[DFT-r2SCAN] (10-10)-oriented rhombohedral MgLa3Zn4 surface [R-3m], 7.3 Å slab: calculated band gap = 0.00 eV
[DFT-r2SCAN] tetragonal SrMgPdGe2 [I-4m2]: calculated band gap = 0.00 eV
[SOGGA] monoclinic In4Ga2Te3Se3 [Cm], two-dimensional structure, number of layers: 1: calculated band gap = 1.07 eV
[SCAN] Al5NP4 [Imm2]: calculated band gap = 0.90 eV
[HISS] (110)-oriented tetragonal Ti2NiAu surface [P4mm], 4.5 Å slab: calculated band gap = 0.00 eV
[DFT-HSE06] RaCrS2, (001) film, about 9 Å thick (on the ordered crystal's own axes) (remark: doubtful): calculated band gap = 0.80 eV
[DFT-HSE06] La5FeAg2, (010)-oriented slab, slab thickness of about 12 Å, indexed in the ordered cell, La atoms nearest the surface replaced with Y: calculated band gap = 0.00 eV
[DFT-HSE06] (010)-oriented monoclinic RhSbO4 surface [P21/c], 9.2 Å slab: calculated band gap = 2.18 eV
[DFT-HSE06] TaZn8 [I4/mmm], (100) surface, 12.3 Å film: calculated band gap = 0.00 eV
[DFT-HSE06] monoclinic Ti5B3Si2 [C2/m]: calculated band gap = 0.00 eV
[v2-sregTM] MgRh3In2 [Cmmm], (010) surface, 20.1 Å film: calculated band gap = 0.00 eV
[DFT-PBEsol] rhombohedral InAl3P2Sb2 [R3m]: calculated band gap = 0.44 eV
[r2SCAN+rVV10] (100)-oriented tetragonal RhNiP surface [P4/nmm], 8.7 Å slab: calculated band gap = 0.00 eV
[DFT-HSE06] (100)-oriented orthorhombic In2STe2 surface [Imm2], 6.5 Å slab: calculated band gap = 2.32 eV
[DFT-HSE06] (10-10)-oriented rhombohedral BaAu2Sn surface [R-3m], 8.2 Å slab: calculated band gap = 0.00 eV
[DFT-HSE06] (10-10)-oriented trigonal Mg2In7 surface [P-31m], 10.3 Å slab: calculated band gap = 0.00 eV
[DFT-PBEsol] tetragonal HfFe4Ge6 [I-42m]: calculated band gap = 0.32 eV
[DD-r2SCANH] Na2ScSbS4 [P2/m]: calculated band gap = 2.25 eV
[DFT-PBEsol] Na2SrCoO4 [I-4], (100) surface, 5.7 Å film: calculated band gap = 0.68 eV
[DFT (LDA)] (11-20)-oriented rhombohedral ordered GeSe0.5Te0.5 surface [R3m], 8.2 Å slab: calculated band gap = 0.84 eV
[DFT-HSE06] tetragonal BaAgBi [P4/nmm]: calculated band gap = 0.00 eV
[SG4] orthorhombic HfSnGe2O8 [Imm2]: calculated band gap = 1.70 eV
[DFT-HSE06] (11-20)-oriented hexagonal BaGaAl surface [P-6m2], 8.9 Å slab: calculated band gap = 0.00 eV
[evGW0@r2SCAN] tetragonal Li2Mg2BiAs [P-4m2]: calculated band gap = 1.32 eV